Calculated properties

Crystal	Symmetry	Functional	B_0 [GPa]
YbMn2Ge2	I4/mmm, #139	DFT-r2SCAN	71
W3MoB4	Imm2, #44	DFT-r2SCAN	353
Y2Ru3RhSi4	P-4m2	DFT-r2SCAN	161
ScCoPdGa	F-43m, #216	DFT-r2SCAN	133
Ti2CuBi3	P-4m2, #115	DFT-r2SCAN	85
YPSe3S	P-1, #2	r2SCAN+rVV10	24
MgSn2O5	Cmcm, #63	DFT-r2SCAN	153
La2Ir5Ga2	R-3m	DFT-r2SCAN	185